Simulation summary

formula & case & theory & remark & segregation energy relative to a substitutional site in bulk Mo (negative = favorable segregation) [eV] \\
\hline
Ti at the Σ9 (114)[1-10] symmetric tilt grain boundary in bcc Mo & substituting on the most compressed Mo site, one solute atom per 0.84 nm² & r2SCAN & this method missed its lab check & 0.42 \\
Si-segregated Mo(110)/TiN(001) coincidence interface & solute on an Mo site 3.2 Å from the interface, one per 0.84 nm², 12:10 cell match, 26.2° rotation, TiN strain -1.9% and -4.1% & r2SCAN & not checked against measurements; an idealized interface, with no sites tried inside the TiN & -0.38 \\